Computed values

crystal & space group & case & theory & result \\
\hline
TiV3O8 & #8 & - & DFT-r2SCAN & net magnetization 0.25 μ_B/atom \\
LuTa0.65Nb0.35O4 & #15 & chemically disordered alloy & DFT-r2SCAN & atomic volume 11.8 A^3/atom \\
Sc6InS3 & #11 & (10-2) facet, ScIn-terminated, with Sc4S beneath & DFT-r2SCAN & average surface stress (fxx + fyy)/2 (positive in tension) 0.8 N/m \\
aluminum nitride (AlN) & #216 & N antisite on the Al site (NAl), in the growth that favours it most & r²SCAN with HSE06 band edges & defect formation energy ΔHD,q (q = +2, EF = EV) 5.39 eV; defect formation energy ΔHD,q (q = +1, EF = EV) 6.82 eV; defect formation energy ΔHD,q (q = 0, EF = EV) 9.22 eV; defect formation energy ΔHD,q (q = -1, EF = EV) 12.29 eV; defect formation energy ΔHD,q (q = -2, EF = EV) 16.80 eV \\
GaSe2 & P1 & Sb on Se's site, site 1a at 0.4 0.49 0.43 & r²SCAN+rVV10 with HSE06 band edges & no. of unpaired e⁻ (charge +1) 0.00; no. of unpaired e⁻ (charge 0) 1; no. of unpaired e⁻ (charge -1) 0.00 \\
SrInAsO & #186 & (11-20) facet, SrInAsO-terminated, with SrInAsO beneath, from the bulk band edges & DFT-HSE06 & electron affinity χ 2.81 eV \\
strontium carbide-II & #15 & neutral C monovacancy (VC), C-rich & DFT-r2SCAN & formation energy E_f 3.10 eV \\
MgHfRhIn & #99 & (001) facet, Mg-terminated, with Rh beneath and, on the other side, In-terminated, with Hf beneath & DFT-r2SCAN & average surface energy of the two slab faces 0.87 J/m²; average of the principal surface stresses (mean of both faces, tension positive) -0.4 N/m \\